Crystal, Symmetry, Case, Theory, Remark, Result
magnesium tantalate, Pbcn, at 600 K, r2SCAN meta-GGA, -, 50% thermal conductivity accumulation frequency at 100 nm grain size 70 cm⁻¹; 90% thermal conductivity accumulation frequency at 100 nm grain size 300 cm⁻¹
Zn2CaP2, P-3m1, -, r2SCAN meta-GGA, -, average vibrational frequency of the calcium atoms 177 cm⁻¹; average vibrational frequency of the zinc atoms 137 cm⁻¹; average vibrational frequency of the phosphorus atoms 269 cm⁻¹
ZnBiO2F, P4mm, valence-band holes, r2SCAN + SOC, -, absolute Seebeck coefficient S(T = 300 K) at doping level N = 1e+18 cm⁻³ 613 μV/K; absolute Seebeck coefficient S(T = 300 K) at doping level N = 1e+19 cm⁻³ 415 μV/K; absolute Seebeck coefficient S(T = 300 K) at doping level N = 1e+20 cm⁻³ 217 μV/K; absolute Seebeck coefficient S(T = 300 K) at doping level N = 1e+21 cm⁻³ 48 μV/K
wurtz-kesterite copper zinc silicon sulfide, -, -, r2SCAN meta-GGA, -, position of the strongest Raman peak 385 cm⁻¹; area percentage of the strongest Raman peak 26; Raman efficiency dS/dΩ of the most intense line 1000 ×10⁻⁹ per cm per sr; combined scattering efficiency of all Raman-active modes 3900 ×10⁻⁹ per cm per sr; ⟨ε_∞⟩ 6.74
BaSrAg2P2, P-3m1, at 300 K, r2SCAN+rVV10, -, 50% thermal conductivity accumulation frequency at 100 nm grain size 72 cm⁻¹; 90% thermal conductivity accumulation frequency at 100 nm grain size 131 cm⁻¹
GaScCu2O4, P-3m1, valence-band holes, HSE06 + SOC, -, absolute Seebeck coefficient S(T = 600 K) at doping level N = 1e+18 cm⁻³ 849 μV/K; absolute Seebeck coefficient S(T = 600 K) at doping level N = 1e+19 cm⁻³ 650 μV/K; absolute Seebeck coefficient S(T = 600 K) at doping level N = 1e+20 cm⁻³ 452 μV/K; absolute Seebeck coefficient S(T = 600 K) at doping level N = 1e+21 cm⁻³ 252 μV/K
cubic quadruple perovskite Mn7CaO12, -, -, r2SCAN+U, -, root-mean-square displacement of Ca along one axis at 0 K 0.053 Å; root-mean-square displacement of Mn along one axis at 0 K 0.039 Å; root-mean-square displacement of O along one axis at 0 K 0.057 Å
Cu2FeSn3S8, R-3m, -, r2SCAN+U and PBEsol+U, -, ion-clamped dielectric constant 11.7; ionic dielectric constant 4.98; refractive index (RI) 3.42; birefringence Δn 0.047; sub-bandgap reflectance 0.299; α_e 52.3 Å³ per formula unit
CaP2N4, Cc, -, HSE06 hybrid DFT, -, ion-clamped dielectric constant 4.01; refractive index (RI) 2.00; birefringence Δn 0.028; sub-bandgap reflectance 0.112; α_e 9.75 Å³ per formula unit
CrTeSe4, P2/m, at 600 K, r2SCAN+rVV10, "metallic, and in good metals electrons carry most of the heat; the lattice part leaves out scattering by electrons, so may be too high", κ_L along a 0.76 W/mK; phonon thermal conductivity along b 6.3 W/mK; c-axis lattice thermal conductivity 4.9 W/mK
MgZnSe2, P-4m2, -, r2SCAN meta-GGA, -, large-polaron binding energy for holes 46 meV; Fröhlich binding energy for electrons 19 meV
ordered Mg0.75Zn0.25O, Cm, -, r2SCAN meta-GGA, -, specific heat c at T = 300 K 0.739 J g⁻¹ K⁻¹